Calculated properties

| Compound | Space group | Case | experiment | Theory | Remark | Result |
|---|---|---|---|---|---|---|
| Nb4HgAlC2 | P-6m2, No. 187 | - | - | GGA-PBEsol | - | reflectance at 589 nm 47.19 %; refractive index at 589 nm 3.480; extinction coefficient at 589 nm 2.507; refractive index at 193 nm 2.121; extinction coefficient at 193 nm 2.387 |
| ordered TaMo0.5W0.5Co4 | P-4m2, No. 115 | - | - | MS2 | - | reflectance at 589 nm 61.99 %; refractive index at 589 nm 2.748; extinction coefficient at 589 nm 3.856; refractive index at 193 nm 1.175; extinction coefficient at 193 nm 2.495 |
| Zr2TiSe3Te3 | P3m1, No. 156 | - | - | MS-PBEl | - | reflectance at 589 nm 36.70 %; refractive index at 589 nm 3.152; extinction coefficient at 589 nm 1.637; refractive index at 193 nm 1.673; extinction coefficient at 193 nm 1.610 |
| SbTeSe3 | P21/m, No. 11 | - | - | OFR2 | - | reflectance at 589 nm 40.44 %; refractive index at 589 nm 2.901; extinction coefficient at 589 nm 2.065; refractive index at 193 nm 1.130; extinction coefficient at 193 nm 1.513 |
| HfGeO4 | Cmmm, No. 65 | biaxially strained by -3.6% in the (100) plane, cell otherwise fixed | - | HSE06+BSE | - | reflectance at 589 nm 12.15 %; refractive index at 589 nm 2.070 |
| MoIr | R-3m | - | - | r²SCAN | - | reflectance at 589 nm 67.15 %; refractive index at 193 nm 1.262 |
| CsCl-type PdIn | - | biaxially strained by +1.2% in the (110) plane | - | GAM | - | reflectance at 589 nm 49.71 %; refractive index at 589 nm 2.097; extinction coefficient at 589 nm 2.662; refractive index at 193 nm 1.233; extinction coefficient at 193 nm 2.079 |
| CoNiAl2 | I4/mmm, No. 139 | - | - | r²SCAN | - | reflectance at 589 nm 42.06 %; refractive index at 589 nm 2.212; extinction coefficient at 589 nm 2.226; refractive index at 193 nm 2.296; extinction coefficient at 193 nm 2.307 |
| CdCu3O4 | Pm-3n, No. 223 | - | - | BEEF-vdW | - | reflectance at 589 nm 24.18 %; refractive index at 589 nm 1.698; extinction coefficient at 589 nm 1.296; refractive index at 193 nm 1.344; extinction coefficient at 193 nm 1.271 |
| WO3 | P6/mmm, No. 191 | - | WO3 (P21/c): refractive index = 2.5 (single crystal, 298 K, mean of principal indices, modified Chaulnes method) | rVV10 | - | reflectance at 589 nm 32.41 %; refractive index at 589 nm 3.443; extinction coefficient at 589 nm 0.795; refractive index at 193 nm 1.649; extinction coefficient at 193 nm 1.292 |
| ordered Ba1.5Sr0.5NiAsO6 | P-4m2, No. 115 | - | - | r²SCAN | doubtful: two programs disagree under PBEsol | reflectance at 589 nm 43.98 % |
| Ti3Pb | Pm-3m, No. 221 | - | - | AM05 | - | reflectance at 589 nm 63.24 %; refractive index at 589 nm 2.567; extinction coefficient at 589 nm 3.899; refractive index at 193 nm 1.107; extinction coefficient at 193 nm 2.747 |
| FeNi9Li2 | P4/mmm, No. 123 | lattice fixed to that of FeNi9Cu2 | - | GGA-PBEsol | - | reflectance at 589 nm 71.20 %; refractive index at 589 nm 2.195; extinction coefficient at 589 nm 4.503; refractive index at 193 nm 0.911; extinction coefficient at 193 nm 1.870 |
| ordered Cd0.5Zn0.5Te | Amm2, No. 38 | - | - | GGA-PBEsol | - | reflectance at 589 nm 41.48 %; refractive index at 589 nm 4.253; extinction coefficient at 589 nm 1.215; refractive index at 193 nm 1.308; extinction coefficient at 193 nm 2.256 |
| Sc3As2Se | P-3m1 | +1.5% uniaxial strain along [11-20] | - | r²SCAN | - | reflectance at 589 nm 32.85 %; refractive index at 589 nm 3.107; extinction coefficient at 589 nm 1.282; refractive index at 193 nm 1.864; extinction coefficient at 193 nm 1.840 |
| ThCuPO | P4/nmm, No. 129 | biaxially strained by +2% in the (110) plane | - | GGA-PBEsol | - | reflectance at 589 nm 44.26 %; refractive index at 589 nm 4.399; extinction coefficient at 589 nm 1.556; refractive index at 193 nm 2.251; extinction coefficient at 193 nm 2.246 |